RPBE//r2SCAN+rVV10 run on GaF3(01-12) at its fivefold site, reaction Ga(OH)3* → Ga vacancy + Ga(OH)3(g) at a top Ga atom (originally bonded to 5 F), 2.01 nm² cell (remark: not checked against measurements) finished: desorption energy of the etch product = 2.82 eV